First-principles data

[r2SCAN-D4//ωB97X-D3(BJ)] gaseous TaEtCl, name: chloro(ethyl)tantalum (remark: not checked against measurements; a ground state's spin is unsure; this method's vertical and adiabatic electronic energies are in an impossible order, so at least one is poor): electron affinity (vertical) = 0.60 eV, EA (adiabatic) = 0.53 eV